Sc3InN4 (space group Pm-3m), -2.4% biaxial strain in the (001) plane, other dimensions held
functional: WC
strain-induced change in total energy: 21.91 meV/atom
average of the two in-plane principal stresses (tension taken as positive): -13.39 GPa

Ba2ZrTiO6 (space group P4/mmm), +4.5% uniaxial strain along [001], other dimensions held
functional: PET-OMat-S+D3(BJ) (machine-learned potential)
strain-induced change in total energy: 13.36 meV/atom
uniaxial normal stress (compression negative): 5.439 GPa

Li2TaNbO6 (space group R3), +2.4% biaxial strain in the (0001) plane
functional: AM05
strain-induced change in total energy: 7.782 meV/atom
average of the two in-plane principal stresses (tension taken as positive): 4.670 GPa

half-Heusler MgAuSn (space group F-43m), +2.4% uniaxial strain along [110]
functional: PET-OMAD-S (machine-learned potential)
strain-induced change in total energy: 3.285 meV/atom
uniaxial normal stress (compression negative): 2.015 GPa

Sn4S5Se3 (space group Cm), +3% uniaxial strain along [010]
functional: PET-OMAD-S+D3(BJ) (machine-learned potential)
strain-induced change in total energy: 5.416 meV/atom
uniaxial normal stress (compression negative): 2.618 GPa

LaTiTaO6 (space group Pna2_1), -2.25% biaxial strain in the (001) plane
functional: PET-OMAD-S+D3(BJ) (machine-learned potential)
strain-induced change in total energy: 12.60 meV/atom
average of the two in-plane principal stresses (tension taken as positive): -7.469 GPa

H2HgSnO4 (space group Pmc2_1), +2% biaxial strain in the (001) plane, other dimensions held
functional: DFT-r2SCAN
strain-induced change in total energy: 5.258 meV/atom
average of the two in-plane principal stresses (tension taken as positive): 4.114 GPa

YSc2In2N5 (space group Imm2), +1.6% biaxial strain in the (001) plane, other dimensions held
functional: DFT-PBE
strain-induced change in total energy: 8.260 meV/atom
average of the two in-plane principal stresses (tension taken as positive): 6.174 GPa

hexagonal La2O3, +2% uniaxial strain along [1-100]
functional: PET-MAD-S 1.6 (machine-learned potential)
strain-induced change in total energy: 1.045 meV/atom
uniaxial normal stress (compression negative): 1.045 GPa

Nb3Mo3AgAl (space group Pmm2), +1.2% uniaxial strain along [010]
functional: PET-OMat-S (machine-learned potential)
strain-induced change in total energy: 1.563 meV/atom
uniaxial normal stress (compression negative): 2.409 GPa

InTe (space group P6_3/mmc), +1.5% uniaxial strain along [11-20], other dimensions held
functional: r²SCAN+rVV10
strain-induced change in total energy: 1.378 meV/atom
uniaxial normal stress (compression negative): 0.807 GPa

HfZrO4 (space group P2_1/m), +0.5% uniaxial strain along [100]
functional: PET-OMat-S (machine-learned potential)
strain-induced change in total energy: 0.224 meV/atom
uniaxial normal stress (compression negative): 1.256 GPa

ZrS2, 2D sheet, +1.2% uniaxial strain in its plane, at right angles to a shortest lattice vector
functional: DFT-PBEsol
strain-induced change in total energy: 1.217 meV/atom
uniaxial stress (tension positive): 0.895 N/m

FeCo3 (space group Cmmm), +1.2% biaxial strain in the (001) plane
functional: MACE-MPA-0 (machine-learned potential)
strain-induced change in total energy: 2.944 meV/atom
average of the two in-plane principal stresses (tension taken as positive): 3.434 GPa

Ta5Ge3 (space group I4/mcm), -0.75% biaxial strain in the (001) plane
functional: PET-OMat-S (machine-learned potential)
strain-induced change in total energy: 2.230 meV/atom
average of the two in-plane principal stresses (tension taken as positive): -2.888 GPa

SnGe2STe2 (space group Cm), -1% uniaxial strain along [010]
functional: MACE-MPA-0 (machine-learned potential)
strain-induced change in total energy: 0.304 meV/atom
uniaxial normal stress (compression negative): -0.343 GPa